First-principles data

Crystal, System, Theory, Remark, Gibbs free energy change from the separated reactants to the product complex at 25 °C [kJ mol⁻¹]
HF-mediated In–P bond scission in the InP model cluster In(OH)2(H2O)-PH2 in water, "2 additional explicit waters, etchant concentration 1 mol/L, via initial coordination of the entering group to the metal", DLPNO-CCSD(T)/CBS//B3LYP-D4 plus ωB97M-V/SMD solvation, this method missed its lab check; includes the metal's uptake of water; the metal may hold too few waters, 6.8
reaction of the F⁻ anion with ScF2(H2O)–OSc(OH)2(H2O) (model compound for Sc2O3) that cleaves the Sc–O linkage in water, "3 additional explicit waters, etchant concentration 1 mol/L, via initial coordination of the entering group to the metal", ωB97M-V/SMD//B3LYP-D4, "this method missed its lab check; includes the metal's uptake of water; the metal may hold too few waters; forms with a further bridge, which can be much lower, were left out", -74.7
"breaking of the Si-O bond in a cluster model of SiO2, SiF3-OSiH3, on reaction with HF2⁻ in the aqueous phase", "4 additional explicit water molecules, 1 M etchant, associative mechanism", ωB97M-V/C-PCM//B3LYP-D4, this method missed its lab check, -41.1
Ge-Ge bond cleavage in Ge(GeH3)(OH)2-GeH3 (a cluster model of germanium) by OH⁻ in aqueous solution, "4 additional explicit water molecules, 1 M etchant, associative mechanism", ωB97M-V/C-PCM//B3LYP-D4, this method missed its lab check, -0.5
the aqueous cleavage of the Si-O bond of Si(CH=CH2)(OH)2-OSiH3 (a cluster model of a low-k film or a silane's monolayer) by water (helped by H3PO4), "3 further explicit waters, etchant at 1 mol/L, associative path", ωB97M-V/SMD//B3LYP-D4, this method missed its lab check, 35.5
Si–Si bond breaking by F⁻ attack on Si(SiH3)(OH)2-SiH3 in water (cluster model for Si), "2 additional explicit water molecules, 1 M etchant, associative mechanism", r²SCAN-D4/SMD//B3LYP-D4, this method missed its lab check, -92.8
"breaking of the silicon–nitrogen bond of Si(CH3)(OH)2-NHSiH3, a cluster mimicking SiCN, by the F⁻ anion with the NH4⁺ cation in water", "associative mechanism, 3 additional explicit waters, preformed etchant complex at 1 mol/L", ωB97M-V/C-PCM//B3LYP-D4, this method missed its lab check, -6.3
"aqueous cleavage of the Sn-O bond of Sn(OH)3-OZn(OH)(H2O)2 (a cluster model of an oxide of In, Ga, Zn or Sn, such as IGZO or ITO) by oxalic acid", "3 additional explicit waters, etchant concentration 1 mol/L, via initial coordination of the entering group to the metal", ωB97M-V/C-PCM//B3LYP-D4, "this method missed its lab check; includes the metal's uptake of water; the metal may hold too few waters; forms with a further bridge, which can be much lower, were left out", -178.9
aqueous Si-N scission of Si(NHSiH3)2(NH2)-NH2 (SiN cluster model) by 2 HF, "associative mechanism, 3 additional explicit waters, preformed etchant complex at 1 mol/L", ωB97M-V/C-PCM//B3LYP-D4, this method missed its lab check, -96.8
Al–O bond-breaking reaction between the Al silicate model cluster [Al(OH)3-OSi(OH)3]⁻ and OH⁻ in aqueous medium, "hydrolysis reaction, 3 additional explicit waters, etchant concentration 1 mol/L", ωB97M-V/C-PCM//B3LYP-D4, "this method missed its lab check; continuum solvation is poor at so high a charge; includes the metal's uptake of water; the metal may hold too few waters; forms with a further bridge, which can be much lower, were left out", 9.9
the aqueous cleavage of the Si-O bond of Si(OH)F2-OSiH3 (a cluster model of SiO2) by H3PO4 with H3O⁺, "3 further explicit waters, etchant at 1 mol/L, its parts already together, associative path", ωB97M-V/C-PCM//B3LYP-D4, this method missed its lab check, 51.9
the aqueous cleavage of the Si-N bond of Si(NH2)3-N(SiH3)2 (a cluster model of silicon nitride) by NH2O⁻, "3 further explicit waters, etchant at 1 mol/L, associative path", ωB97M-V/C-PCM//B3LYP-D4, this method missed its lab check, -13.6
HF-mediated Si–O bond scission in the SiO2 model cluster SiF3-OSi(OH)3 in water, "2 additional explicit water molecules, 1 M etchant, associative mechanism", ωB97M-V/C-PCM//B3LYP-D4, this method missed its lab check, 32.4
"aqueous cleavage of the Si-Si bond of Si(OH)F-Si on an edge of a ten-atom cage cut from silicon and capped with H, as on a (100) face (a cluster model of silicon) by acid hydrolysis with H3O⁺", "3 additional explicit water molecules, 1 M etchant, associative mechanism", r²SCAN-D4/SMD//B3LYP-D4, "this method missed its lab check; probably too high, as the hydronium must stay beside the bond", -46.2
the aqueous cleavage of the Si-Si bond of Si(NH2)3-SiH3 (a cluster model of silicon-rich nitride) by water, "3 further explicit waters, in pure water, associative path", PBE0-D3(BJ)/SMD//B3LYP-D4, this method missed its lab check, -105.2
H3O⁺-mediated Si–O bond hydrolysis in Si(OH)2F–OSi(OH)3 (SiO2 cluster model) in aqueous solution, "4 additional explicit water molecules, 1 M etchant, associative mechanism", LC-ωPBE-D3(BJ)/SMD//B3LYP-D4, "this method missed its lab check; probably too high, as the hydronium must stay beside the bond", 45.4